Computed values

r2SCAN run on tetragonal PbTiO3 (space group P4mm), N interstitial (remark: this charge state isn't settled) finished: Bader charge on N for defect charge state q = +3 = 0.40 e, Bader charge on N for defect charge state q = 0 = -0.46 e, Bader charge on N for defect charge state q = -1 = -0.75 e, Bader charge on N for defect charge state q = -3 = -1.38 e
r2SCAN run on MgO, N incorporated on the O sublattice finished: Bader charge on N for defect charge state q = +2 = -1.03 e, Bader charge on N for defect charge state q = +1 = -1.24 e, Bader charge on N for defect charge state q = 0 = -1.79 e, Bader charge on N for defect charge state q = -1 = -2.44 e
r2SCAN+rVV10 run on 2H-MoSe2, N incorporated on the Se sublattice finished: Bader charge on N for defect charge state q = 0 = -1.17 e, Bader charge on N for defect charge state q = -1 = -1.20 e
r2SCAN run on CuAu-ordered GaAlAs2 (space group P-4m2), N on As's site, an ordered alloy finished: Bader charge on N for defect charge state q = 0 = -2.01 e
PBEsol run on N on C's site in a stack of monoclinic HfO2(001) between Ti3AlC(001) electrodes, 2.1 Å inside the electrode from interface 1, at a site bonded to 6 Ti, 7.5×10¹³ per cm² (remark: one site in one model) finished: Bader effective charge of the N atom (negative = electrons gained) = -1.92 e
r2SCAN+rVV10 run on 2H-WS2 (space group P63/mmc), N interstitial finished: Bader charge on N for defect charge state q = 0 = -1.46 e, Bader charge on N for defect charge state q = -1 = -1.43 e
r2SCAN+rVV10 run on H-terminated 4H-SiC(0001), neutral N atom on C's site, 0.98 nm² cell finished: Bader charge of the N atom (in the second atomic layer) = -2.40 e, Bader charge of the N atom (in the fourth atomic layer) = -2.38 e, Bader charge of the N atom (in the sixth atomic layer) = -2.38 e
r2SCAN run on WO3 (space group P21/c), interstitial N finished: Bader charge on N for defect charge state q = +3 = 0.63 e, Bader charge on N for defect charge state q = +1 = -0.09 e, Bader charge on N for defect charge state q = 0 = -0.41 e
r2SCAN run on zinc-blende GaAs (space group F-43m), N on As's site finished: Bader charge on N for defect charge state q = 0 = -1.48 e
r2SCAN run on Si, N on a lattice site (remark: may be far off, from a poor partition) finished: Bader charge on N for defect charge state q = 0 = -2.21 e, Bader charge on N for defect charge state q = -1 = -2.25 e
r2SCAN run on cubic Dy2O3, N incorporated on the O sublattice finished: Bader charge on N for defect charge state q = +3 = -0.19 e, Bader charge on N for defect charge state q = +2 = -0.64 e, Bader charge on N for defect charge state q = 0 = -1.39 e, Bader charge on N for defect charge state q = -1 = -1.84 e
r2SCAN run on tetragonal MgF2, N incorporated on the F sublattice finished: Bader charge on N for defect charge state q = +3 = 0.65 e, Bader charge on N for defect charge state q = +2 = 0.06 e, Bader charge on N for defect charge state q = +1 = -0.39 e, Bader charge on N for defect charge state q = 0 = -0.86 e, Bader charge on N for defect charge state q = -1 = -1.60 e, Bader charge on N for defect charge state q = -2 = -2.33 e
r2SCAN run on diamond (C), N interstitial finished: Bader charge on N for defect charge state q = +1 = -1.58 e, Bader charge on N for defect charge state q = 0 = -1.57 e, Bader charge on N for defect charge state q = -1 = -1.51 e
r2SCAN run on AlAs, N incorporated on the As sublattice finished: Bader charge on N for defect charge state q = 0 = -2.44 e
r2SCAN+rVV10 run on In4AsP3 (space group P-43m), interstitial N, an ordered alloy (remark: this charge state isn't settled) finished: Bader charge on N for defect charge state q = +1 = -1.66 e
r2SCAN run on α-Al2O3 (space group R-3c), interstitial N finished: Bader charge on N for defect charge state q = +3 = 0.36 e, Bader charge on N for defect charge state q = +1 = -0.45 e, Bader charge on N for defect charge state q = 0 = -0.84 e, Bader charge on N for defect charge state q = -1 = -1.44 e
HSE06 run on interstitial N in a stack of orthorhombic Hf0.5Zr0.5O2 between W(001) electrodes with 6.0 more O per nm², in the electrode's outer plane at interface 1, 7.5×10¹³ per cm² (remark: one site in one model) finished: Bader effective charge of the N atom (negative = electrons gained) = -1.53 e